* NbMoAs₂ in Imm2, orthorhombic, (1,1) superlattice: PBEsol formation enthalpy -0.51 eV/atom
* ZrTaV₂GeSi in P4mm, tetragonal, (1,1) superlattice: PBEsol formation enthalpy -0.63 eV/atom
* Ni₃Pd₃Sn₂ in Pmm2, orthorhombic, (1,1) superlattice: optB88-vdW (remark: doubtful: it includes the strain energy of another functional's geometry) formation enthalpy -0.18 eV/atom
* Al2SbAs in Cmmm, 1 + 1 superlattice: HSE06 formation enthalpy -0.37 eV/atom